Simulation summary

Formula; Symmetry; Case; Functional; Remark; Result; experimental value
oxammite (C2H10N2O5); -; +1.6% biaxial strain in the (100) plane; rVV10; -; "directional harmonic mean hole mass ⟨1/mh*⟩⁻¹ 4.409 mₑ; strain-induced change in total energy 0.717 meV per atom; average in-plane stress (tensile positive) 0.877 GPa"; -
hexagonal erbium phosphide (ErP); P63/mmc, no. 194; -; PBEsol; doubtful; maximum site-projected spin moment 2.700 Bohr magnetons; ErP (NaCl type): ordered moment = 5.7 μB (for Er, low temperature, neutron diffraction)
rhombohedral Sc6TeO12; R-3, no. 148; at 12 GPa; PBE0; -; theoretical Eg 6.57 eV; -
monoclinic In6NSb2PAs2; Cm, no. 8; +2.4% biaxial strain in the (001) plane; TM; -; DOS near EF (about ±0.4 eV) 0.138 states/eV per atom; -